When a near-interface dangling-bond defect on a Si atom bonded to three O atoms, in SiO<sub>2</sub> on (001) silicon (model 2) (within non-crystalline SiO<sub>2</sub>, 2.6 Å from interface no. 1) is calculated with TASK (remark: one site in one model; shallow levels aren't counted), the stable defect charge state q from VBM to CBM of Si is 0.00 e.